Crystal; Case; Theory; Remark; Result
α-cristobalite SiO2(101) with single silanols (one OH per surface Si) at 4.9 per nm²; reaction O-H* + Hf(NEtMe)4 → O-Hf(NEtMe)3* + HNEtMe (first ligand exchange), 1.63 nm² surface cell; RPBE//r2SCAN+rVV10; not checked against measurements; "adsorption energy before reaction (negative if bound) 0.51 eV; reaction energy (from the separated reactants to the separated products, at the best site found) -0.69 eV"
silicon (100)-(2×1) with a single hydrogen on each dimer atom; "etch step (*Si)SiF3 + H2O(g) → *SiH + SiF3(OH)(g) (H2O breaking the last Si-Si back bond; once the site has reacted with 2 HF), 1.18 nm² surface cell"; ωB97M-V//r2SCAN+rVV10 with a CCSD(T) cluster correction; not checked against measurements; "adsorption energy before reaction (negative if bound) -0.27 eV; reaction energy (from the separated reactants to the separated products) -1.17 eV; reaction energy (from the separated reactants to the adsorbed products, before desorption) -1.54 eV; desorption energy of the gaseous product 0.36 eV"